[LAK on r2SCAN geometries] amorphous In-Ga-Zn oxide (In:Ga:Zn = 5:1:6), In atom (bonded to 4 O and 1 H; to 5 O without the defect; 2.09 Å from the defect) at an O vacancy holding one H (charge +1; as H on metal; the missing O was bonded to 2 In and 2 Zn; nearest metals Zn at 2.0 Å, In at 2.1 Å, In at 2.1 Å, Ga at 3.7 Å and Ga at 3.7 Å) (remark: such values missed their lab check, which had only other elements; a learned potential made the glass; includes a lasting rearrangement of the glass): quadrupole coupling C_Q of ¹¹⁵In = -168 MHz
[RPBE//rev-vdW-DF2] the reaction Ir(CH2CH)(C2H4)(acac)* → Ir(CH2CH)(acac)* + C2H4* on Ir(100), acac: acetylacetonate (remark: this method puts whole depositions too far uphill): reaction energy (each species adsorbed separately) = -0.11 eV